Simulation summary

We ran r²SCAN on SrCa2Mg6Sb6 (space group P-31m) and found that its average electron effective mass is 0.31 m_0.
We ran r2SCAN+rVV10 on F6 Mn1 Sr1 (space group R3̄m, rhombohedral) (remark: doubtful) and found that its average electron effective mass is 2.16 m_0.
We ran r²SCAN on Al2 As3 Na6 P1 (space group Cm, monoclinic) and found that its average electron effective mass is 0.19 m_0.
When Bi2 Ca1 Mg2 N6 Zn1 (space group P1, triclinic) is calculated with r²SCAN, the average electron effective mass is 0.14 m_0.
We ran r²SCAN on As6 Ga5 In3 P2 (space group R3m, rhombohedral) and found that its average electron effective mass is 0.04 m_0.
We ran EV93 on Al2 Mg1 Se4 (space group I4̄2m, tetragonal) and found that its average electron effective mass is 0.25 m_0.
When Ga6P3As2Sb (space group P-4m2) is calculated with PBEsol, the average electron effective mass is 0.06 m_0.
We ran r²SCAN on Na2 S3 Se1 Sn1 Zn1 (space group Cm, monoclinic) and found that its average electron effective mass is 0.26 m_0.
When Mo3 S1 Se3 Te2 (space group Cm, monoclinic) is calculated with r2SCAN+rVV10 (remark: doubtful), the average electron effective mass is 0.61 m_0.
We ran mTASK on Ag1 Cd2 Ga1 S4 (space group I4̄2m, tetragonal) and found that its average electron effective mass is 0.22 m_0.
We ran PBEsol on Br5 Cl1 Cs6 (space group P6̄2m, hexagonal) and found that its average electron effective mass is 0.37 m_0.
When I6 K2 Lu1 Tl1 (space group R3, rhombohedral) is calculated with r2SCAN+D3(BJ)-ATM, the average electron effective mass is 0.71 m_0.
We ran HSE06 on Au3 Se4 Ta1 (space group P4̄3m, cubic) and found that its average electron effective mass is 0.24 m_0.
When Al1 Au2 Ga1 O4 (space group P6̄m2, hexagonal) is calculated with r²SCAN, the average electron effective mass is 0.55 m_0.
We ran r²SCAN on LuScSe2O6F2 (space group Pm) and found that its average electron effective mass is 2.14 m_0.
When Au3 C6 K2 Na1 (space group C2/m, monoclinic) is calculated with PBEsol, the average electron effective mass is 0.36 m_0.